First-principles data

## InGaAsSb (P3m1), +4.5% shear strain between [0001] and [1-100]
DFT (PBEsol) results
energy difference ΔE with respect to the unstrained lattice: 3.946 meV atom⁻¹
shear stress σs: 0.995 GPa

## PbBrI, sheet
DFT (PBEsol) results
remark: doubtful
EA: 3.89 eV